Crystal, Case, Theory, Remark, Result
bare Cu(111) slab, "reaction HCOOH → CHO2* + H* (by C-H scission), 0.88 nm² supercell, gas pressure 10 Pa", transition-state theory on r2SCAN+rVV10, this method missed its lab check on sticking probabilities; assumes that the H is carried off; with estimated vibrations, "log10 of the net rate per site in s⁻¹ at 150 °C, ignoring competing reactions -3.2; log10 of the net rate per site in s⁻¹ at 250 °C, ignoring competing reactions -2.3; log10 of the net rate per site in s⁻¹ at 350 °C, ignoring competing reactions -1.7; log10 of the net rate per site in s⁻¹ at 450 °C, ignoring competing reactions -1.3"
non-crystalline SiO2 with 4.1 surface OH groups per square nanometer, "reaction O-H* + Ru(cymene)(chd) → O-Ru(cymene)(chd·H)* (Ru(cymene)(chd) = (1,3-cyclohexadiene)(p-cymene)ruthenium) at a full inhibitor layer of acetic acid (bound by AcOH + OH* → C2H3O2* + H2O; 3.4 per nm²), less one molecule per cell,, 1.45 nm² supercell, gas pressure 10 Pa", transition-state theory on r2SCAN+rVV10, "not checked against measurements; an unconfirmed saddle; one patch of a glass that a learned potential made; the product can fall back, so it assumes a further step that takes 1 s; the slab has a lower form; with estimated vibrations", "log10 of the net rate per site in s⁻¹ at 150 °C, ignoring competing reactions -14.3; log10 of the net rate per site in s⁻¹ at 250 °C, ignoring competing reactions -14.7; log10 of the net rate per site in s⁻¹ at 350 °C, ignoring competing reactions -14.9"
bare Ru(0001) slab, "reaction HfCp(NMe2)3 → Hf(C5H5)(NMe2)2* + NMe2* (HfCp(NMe2)3 = (cyclopentadienyl)tris(dimethylamido)hafnium) at a full inhibitor layer of 1,3-dimethylimidazol-2-ylidene (bound by IMe → C5H7N2* + ½ H2; 3.8 per nm²), less one molecule per cell,, 1.57 nm² supercell, gas pressure 10 Pa", transition-state theory on optB88-vdW//r2SCAN+rVV10, "not checked against measurements; a product has no bond to the surface, and might desorb; the product can fall back, so it assumes a further step that takes 1 s; with estimated vibrations", "log10 of the net rate per site in s⁻¹ at 150 °C, ignoring competing reactions -27.9; log10 of the net rate per site in s⁻¹ at 250 °C, ignoring competing reactions -26.4; log10 of the net rate per site in s⁻¹ at 350 °C, ignoring competing reactions -25.4"
clean TiN(100), "reaction aniline → C6H6N* + H* (by C-H scission, on the surface's metal atoms), 1.16 nm² supercell, gas pressure 10 Pa", transition-state theory on optB88-vdW//r2SCAN+rVV10, r2SCAN+rVV10 missed its lab check on sticking probabilities; assumes that the H is carried off, "log10 of the net rate per site in s⁻¹ at 150 °C, ignoring competing reactions -4.1; log10 of the net rate per site in s⁻¹ at 250 °C, ignoring competing reactions -2.5; log10 of the net rate per site in s⁻¹ at 350 °C, ignoring competing reactions -2.2; log10 of the net rate per site in s⁻¹ at 450 °C, ignoring competing reactions -2.0"
a-Si3N4 surface bearing 4.3 NH2 groups and 4.3 NH groups per nm², "reaction [C4H7O2]* + Ru(EtCp)2 → EtCp* + [C4H7O2]Ru(EtCp) (Ru(EtCp)2 = bis(ethylcyclopentadienyl)ruthenium) at a full inhibitor layer of butanoic acid (bound by nPrCOOH + NH2* → C4H7O2* + NH3; 4.3 per nm²), 1.16 nm² supercell, gas pressure 10 Pa", transition-state theory on optB88-vdW//r2SCAN+rVV10, "not checked against measurements; from a constrained structure, not a true saddle; its edge-sharing tetrahedra may be unusually reactive; one patch of a glass that a learned potential made; the final products' energy is unknown; the slab has a lower form; with estimated vibrations", "log10 of the net rate per site in s⁻¹ at 150 °C, ignoring competing reactions -88.0; log10 of the net rate per site in s⁻¹ at 250 °C, ignoring competing reactions -71.5; log10 of the net rate per site in s⁻¹ at 350 °C, ignoring competing reactions -60.2"
bare Mo(110) slab, "reaction Mo(NMe2)4 → Mo(NMe2)3* + NMe2* (Mo(NMe2)4 = tetrakis(dimethylamido)molybdenum) at a full inhibitor layer of bis(dimethylamino)dimethylsilane (bound by SiMe2(NMe2)2 → SiC6H17N2* + ½ H2; 2.0 per nm²), less one molecule per cell,, 1.54 nm² supercell, gas pressure 10 Pa", transition-state theory on r2SCAN+rVV10, "not checked against measurements; from a constrained structure, not a true saddle; the inhibitors move aside, over an unknown barrier; the product can fall back, so it assumes a further step that takes 1 s; with estimated vibrations", "log10 of the net rate per site in s⁻¹ at 150 °C, ignoring competing reactions 3.5; log10 of the net rate per site in s⁻¹ at 250 °C, ignoring competing reactions 1.5; log10 of the net rate per site in s⁻¹ at 350 °C, ignoring competing reactions -1.5"
clean C54-TiSi2(001) surface, "reaction Ru(EtCp)(NC4H4) → C11H12NRu* + H* (by C-H scission; Ru(EtCp)(NC4H4) = (ethylcyclopentadienyl)(pyrrolyl)ruthenium), 1.57 nm² supercell, gas pressure 10 Pa", transition-state theory on r2SCAN+rVV10, this method missed its lab check on sticking probabilities; assumes that the H is carried off; other bonds change too; the adsorbed molecule has a nearly broken bond; the slab has a lower form, "log10 of the net rate per site in s⁻¹ at 150 °C, ignoring competing reactions 2.5; log10 of the net rate per site in s⁻¹ at 250 °C, ignoring competing reactions 4.0; log10 of the net rate per site in s⁻¹ at 350 °C, ignoring competing reactions 4.1; log10 of the net rate per site in s⁻¹ at 450 °C, ignoring competing reactions 4.1"
non-crystalline Ta2O5 with 4.7 surface OH groups per square nanometer, "reaction Mo(PhEt)2 → Mo(PhEt)* + PhEt (Mo(PhEt)2 = bis(ethylbenzene)molybdenum), 1.27 nm² supercell, gas pressure 10 Pa", transition-state theory on r2SCAN+rVV10, "this method missed its lab check on sticking probabilities; a lower path may exist; crowded by its periodic images; from a constrained structure, not a true saddle; one patch of a glass that a learned potential made; the slab has a lower form; with estimated vibrations", "log10 of the net rate per site in s⁻¹ at 150 °C, ignoring competing reactions -17.5; log10 of the net rate per site in s⁻¹ at 250 °C, ignoring competing reactions -13.8; log10 of the net rate per site in s⁻¹ at 350 °C, ignoring competing reactions -11.9; log10 of the net rate per site in s⁻¹ at 450 °C, ignoring competing reactions -10.5"
bare W(110) slab, "reaction Ru(tmm)(CO)3 → Ru(tmm)(CO)2* + CO* (Ru(tmm)(CO)3 = tricarbonyl(trimethylenemethane)ruthenium) at a full inhibitor layer of pyridine (bound by pyridine → C5H4N* + ½ H2; 4.7 per nm²), less one molecule per cell,, 1.48 nm² supercell, gas pressure 10 Pa", transition-state theory on rev-vdW-DF2//r2SCAN+rVV10, "not checked against measurements; from a constrained structure, not a true saddle; the final products' energy is unknown; with estimated vibrations", "log10 of the net rate per site in s⁻¹ at 150 °C, ignoring competing reactions -18.1; log10 of the net rate per site in s⁻¹ at 250 °C, ignoring competing reactions -15.3; log10 of the net rate per site in s⁻¹ at 350 °C, ignoring competing reactions -13.3"
non-crystalline HfO2 with 6.7 surface OH groups per square nanometer, "reaction [C4H9S]* + HfCp2Cl2 → Cl* + [C4H9S]Hf(C5H5)2Cl (HfCp2Cl2 = dichlorobis(cyclopentadienyl)hafnium) at a full inhibitor layer of butanethiol (bound by BuSH + OH* → C4H9S* + H2O; 3.3 per nm²), 1.19 nm² supercell, gas pressure 10 Pa", transition-state theory on optB88-vdW//r2SCAN+rVV10, not checked against measurements; an unconfirmed saddle; one patch of a glass that a learned potential made; the separated products may be too high; with estimated vibrations, "log10 of the net rate per site in s⁻¹ at 150 °C, ignoring competing reactions -3.9; log10 of the net rate per site in s⁻¹ at 250 °C, ignoring competing reactions -2.6; log10 of the net rate per site in s⁻¹ at 350 °C, ignoring competing reactions -2.4"
non-crystalline Al2O3 with 7.2 surface OH groups per square nanometer, "reaction O-H* + MoO2Cl2 → O-MoO2Cl* + HCl at a full inhibitor layer of 1,3-diisopropylimidazol-2-ylidene (bound by IiPr → IiPr*; 0.9 per nm²), 1.11 nm² supercell, gas pressure 10 Pa", transition-state theory on r2SCAN+rVV10, not checked against measurements; one patch of a glass that a learned potential made; the slab has a lower form; with estimated vibrations, "log10 of the net rate per site in s⁻¹ at 250 °C, ignoring competing reactions 4.2; log10 of the net rate per site in s⁻¹ at 400 °C, ignoring competing reactions 4.2; log10 of the net rate per site in s⁻¹ at 550 °C, ignoring competing reactions 4.1"
amorphous TiO2 with 4.1 OH per nm², "reaction O-H* + Ru(EtCp)2 → O-Ru(EtCp)* + EtCpH (Ru(EtCp)2 = bis(ethylcyclopentadienyl)ruthenium) at a full inhibitor layer of ethanol (bound by EtOH + OH* → C2H5O* + H2O; 4.1 per nm²), less one molecule per cell,, 1.46 nm² cell, gas at 10 Pa", transition-state theory on optB88-vdW//r2SCAN+rVV10, not checked against measurements; an unconfirmed saddle; one patch of a glass that a learned potential made; the separated products may be too high; with estimated vibrations, "log10 of the net rate per site in s⁻¹ at 150 °C, ignoring competing reactions -18.3; log10 of the net rate per site in s⁻¹ at 250 °C, ignoring competing reactions -14.5; log10 of the net rate per site in s⁻¹ at 350 °C, ignoring competing reactions -11.7"
"amorphous WO3 slab with a surface OH density of 4.1 per nm², modeling the native oxide on tungsten", "reaction O-H* + HfCpCl3 → O-Hf(C5H5)Cl2* + HCl (HfCpCl3 = trichloro(cyclopentadienyl)hafnium), 1.46 nm² supercell, gas pressure 10 Pa", transition-state theory on optB88-vdW//r2SCAN+rVV10, r2SCAN+rVV10 missed its lab check on sticking probabilities; a lower path may exist; one patch of a glass that a learned potential made, "log10 of the net rate per site in s⁻¹ at 150 °C, ignoring competing reactions 4.0; log10 of the net rate per site in s⁻¹ at 250 °C, ignoring competing reactions 3.4; log10 of the net rate per site in s⁻¹ at 350 °C, ignoring competing reactions 2.5; log10 of the net rate per site in s⁻¹ at 450 °C, ignoring competing reactions 1.8"
amorphous MoO3 with 4.1 × 10¹⁴ OH/cm² (model of Mo native oxide), "reaction [C2H5O]* + Hf(NMe2)4 → NMe2* + [C2H5O]Hf(NMe2)3 (Hf(NMe2)4 = tetrakis(dimethylamido)hafnium) at a full inhibitor layer of ethanol (bound by EtOH + OH* → C2H5O* + H2O; 3.4 per nm²), 1.46 nm² supercell, gas pressure 10 Pa", transition-state theory on rev-vdW-DF2//r2SCAN+rVV10, "not checked against measurements; from a constrained structure, not a true saddle; one patch of a glass that a learned potential made; with estimated vibrations", "log10 of the net rate per site in s⁻¹ at 150 °C, ignoring competing reactions 4.1; log10 of the net rate per site in s⁻¹ at 250 °C, ignoring competing reactions 4.1; log10 of the net rate per site in s⁻¹ at 350 °C, ignoring competing reactions 4.0"
w-CoO(0001) with a bridging OH density of 5.7 × 10¹⁴ cm⁻² (Co native oxide model), "reaction O-H* + Ru(dmbd)(CO)3 → O-Ru(CO)3(dmbd·H)* (Ru(dmbd)(CO)3 = tricarbonyl(2,3-dimethylbutadiene)ruthenium), 1.40 nm² supercell, gas pressure 10 Pa", transition-state theory on HSE06-D3(BJ)//r2SCAN+rVV10, "r2SCAN+rVV10 missed its lab check on sticking probabilities; a lower path may exist; the product can fall back, so it assumes a further step that takes 1 s; with estimated vibrations", "log10 of the net rate per site in s⁻¹ at 150 °C, ignoring competing reactions -14.0; log10 of the net rate per site in s⁻¹ at 250 °C, ignoring competing reactions -11.7; log10 of the net rate per site in s⁻¹ at 350 °C, ignoring competing reactions -10.7; log10 of the net rate per site in s⁻¹ at 450 °C, ignoring competing reactions -11.2"